1. Zn2Sn2Sb3P (C2), (110) surface, ending in half a plane of Zn over Sb and, on the other side, ending in half a plane of Zn over Sb and Sn: r²SCAN+rVV10 average surface formation energy 0.76 J/m², half the trace of the mean surface stress tensor (tensile positive) 1.1 N/m
2. beta-zinc diphosphide, O on the P site (OP), at (0.08, 0.74, 0.89), Wyckoff 4e, for the growth condition that minimizes the defect's E$_f$: r²SCAN with HSE06 band edges formation energy ΔE$_f$ with the Fermi level at the center of the bandgap 2.13 eV
3. β-silver metavanadate (Cm), (010) surface plane, top layer AgVO$_3$, then AgVO$_3$: DFT-r2SCAN surface energy σ 0.66 J/m²
4. HfNiGe (Pnma), (100) surface, ending in Hf over Ni: DFT-r2SCAN mean of the two principal surface stresses (tension positive) -1.9 N/m